Simulation summary

crystal & space group & system & functional & remark & result & measured \\
\hline
NbSi2Ti & Cmmm, no. 65 & (010) face, 9.0 Å slab & PBEsol & - & surface energy 1.47 J m-2 & - \\
AlAsB2P2 & P3m1, no. 156 & - & PBE+D3(BJ) & - & electron effective mass m* 0.38 mₑ & - \\
Ge2Th & Cmcm, no. 63 & (001) face, 9.9 Å slab & r2SCAN & - & electron work function 3.61 eV & - \\
BiHfPd & I4mm, no. 107 & (110) face, 11.9 Å slab & PBE & - & surface energy 0.98 J m-2 & - \\
SeTeW & Pm, no. 6 & - & PBE+D3(BJ) & - & cell parameter a 6.088 Å; lattice parameter b 3.368 Å; unit-cell parameter c 13.18 Å; density ρ 9.625 g/cm³; mean nearest-neighbour distance 2.619 Å; conventional unit cell angle β 94.13 deg & - \\
TeZn & - & (110) face, 6.6 Å slab & PBE & - & conduction band minimum below the vacuum level 3.55 eV & TeZn (F-43m): electron affinity 3.5 eV (approximate value) \\
Ba4OS3 & Pm-3m, no. 221 & - & PBEsol & - & direction-averaged optical dielectric constant 4.973; directionally averaged long-wavelength refractive index 2.230; birefringence Δn (n_e − n_o) 0.000 & - \\
AlB2P3 & P3m1, no. 156 & (11-20) face, 3.4 Å slab & PBEsol & doubtful: it includes the strain energy of another functional's geometry & surface energy 0.79 J m-2 & - \\
CdHgSe2 & P3m1, no. 156 & V_Hg⁰ defect, 36 atoms/cell & PBE & - & average outward displacement of the defect's nearest neighbors -0.182 Å; maximum host-atom displacement Δr_max 0.188 Å & - \\
In2BAlN4 & I-4 & (100) surface, 6.8 Å film & PBEsol & - & surface energy 2.34 J m-2 & - \\
NiPS3 & C2/m, no. 12 & P_Ni⁰ defect, 30 atoms per supercell, pure elements as reference & PBE+D3(BJ) & - & ΔE_f 1.73 eV & - \\
Hf3Zr2TiN6 & C2/m & (100) surface, 9.5 Å film & r2SCAN & - & average DOS within approximately ±0.2 eV of the Fermi level 0.433 states/eV per atom & - \\